DFT results

| Formula | Symmetry | Case | Theory | Result |
|---|---|---|---|---|
| TaNbN<sub>2</sub> | P-6, hexagonal | - | AM05 | N(E) within ~0.4 eV of E<sub>F</sub> 0.125 states/eV per atom |
| WSSe | P3m1 | As substituting for Se (site 2 of 4), 1 in 12 | SevenNet-0+D3(BJ) (machine-learned potential) | energy of substitution 0.88 eV |